A15 PbNb3 by DFT-r2SCAN => mass per unit volume 10.5 g/cm^3
AlAg3Sr (Cmcm) by DFT-r2SCAN (remark: elastically unstable) => mass per unit volume 6.72 g/cm^3